Simulation summary

Crystal & Symmetry & expt. & Theory & Magnetization M [μ_B/atom] \\
\hline
CuCoF6 & R-3 & - & DFT (r2SCAN) & 0.2 \\
Zr2PtAs2 & P63/mmc & - & DFT (r2SCAN) & 0.0 \\
La2NbReN6 & R3 & - & r2SCAN+rVV10 & 0.0 \\
Ca3EuO4 & P4/mmm & - & DFT (r2SCAN) & 0.9 \\
Lu2CS & R-3m & - & DFT (r2SCAN) & 0.0 \\
Li3U2Sb3 & P63/mcm & - & DFT (PBE) & 0.7 \\
Pt2B & P-3m1 & - & DFT (PBE) & 0.0 \\
Fe6AlSi & P4/mmm & Fe3Al0.5Si0.5 (alloy): saturation moment per atom 1.38 μB (10 K, spontaneous magnetisation, vibrating sample magnetometer) & DFT (r2SCAN) & 1.4 \\